First-principles data

## tetragonal KGaF4 (I-4m2, tetragonal)
PBEsol results
formation energy per atom: -2.61 eV per atom

## orthorhombic BaCaZr2O6 (Imm2, orthorhombic)
MACE-MPA-0 (machine-learned potential) results
formation energy per atom: -3.36 eV per atom

## CuP2 (P21/c)
PET-OMAD-S (machine-learned potential) results
formation energy per atom: -0.15 eV per atom
lab value: formation enthalpy -29 kcal/mol (298 K)

## cotunnite-type CaH2
PET-OMat-S (machine-learned potential) results
formation energy per atom: -0.58 eV per atom
lab value: formation enthalpy -188.7 kJ/mol (orthorhombic, 298 K)

## HfSeTe (P3m1)
PET-OMat-S (machine-learned potential) results
remark: doubtful: it includes the strain energy of another functional's geometry
formation energy per atom: -1.08 eV per atom

## sulvanite-type Cu3TaS4 (P-43m, cubic)
rSCAN results
remark: doubtful: it includes the strain energy of another functional's geometry
formation energy per atom: -0.74 eV per atom

## orthorhombic CdSeO4 (Cmcm, orthorhombic)
PBE+D3 results
remark: doubtful: it includes the strain energy of another functional's geometry
formation energy per atom: -0.91 eV per atom
lab value: CdSeO4 (phase not stated): formation enthalpy -633 kJ/mol (single crystal, 298 K)

## NaCl-type InSe
PET-OMat-S (machine-learned potential) results
formation energy per atom: -0.44 eV per atom
lab value: InSe (rhombohedral, R3m): formation enthalpy -118 kJ/mol (298 K)

## rhombohedral ordered Mg0.5Zn0.5Se (R3m, rhombohedral)
PBE results
formation energy per atom: -0.97 eV per atom

## monoclinic Ni3Sn4 (C2/m, monoclinic)
PBEsol results
formation energy per atom: -0.28 eV per atom
lab value: formation enthalpy -168 kJ/mol, or -0.249 eV/atom (298 K)

## monoclinic TiHfCN (Pm, monoclinic)
optB88-vdW results
remark: doubtful: it includes the strain energy of another functional's geometry
formation energy per atom: -1.61 eV per atom

## Hg2AsI (R3m)
PET-OMAD-S (machine-learned potential) results
formation energy per atom: -0.11 eV per atom

## rhombohedral Cd2HfZrO6 (R3, rhombohedral)
LDA results
formation energy per atom: -2.98 eV per atom

## beta-LiPb (Pm-3m)
PET-OMat-S (machine-learned potential) results
formation energy per atom: -0.29 eV per atom
lab value: formation enthalpy -61.2 kJ/mol (β-brass type, 298 K)

## trigonal TaWN2 (P3m1, trigonal)
PET-OMat-S (machine-learned potential) results
formation energy per atom: -0.42 eV per atom

## trigonal WCrPN (P3m1, trigonal)
PET-OMat-S (machine-learned potential) results
formation energy per atom: -0.30 eV per atom

## monoclinic Ba2ZrRuO6 (C2/m, monoclinic)
MACE-MPA-0 (machine-learned potential) results
formation energy per atom: -2.47 eV per atom

## monoclinic Ti4Ge2Ni5Si (C2, monoclinic)
r2SCAN results
formation energy per atom: -0.38 eV per atom

## 6R-PbI2
r²SCAN+rVV10 results
formation energy per atom: -1.01 eV per atom
lab value: PbI2 (trigonal, P-3m1): formation enthalpy -175.5 kJ/mol, or -0.6063 eV/atom (298 K)

## Sc2InN3 (Immm)
PET-OMAD-S (machine-learned potential) results
formation energy per atom: -1.30 eV per atom

## tetragonal LiAlSe2 (I-42d, tetragonal)
PBEsol results
formation energy per atom: -1.05 eV per atom

## ZrCo6Ge6 (P6/mmm)
WC results
formation energy per atom: -0.41 eV per atom

## monoclinic Al12SbP3As8 (Cm, monoclinic)
LDA results
remark: doubtful: it includes the strain energy of another functional's geometry
formation energy per atom: -0.48 eV per atom

## VGe2Sb (R3m)
LDA results
formation energy per atom: 0.20 eV per atom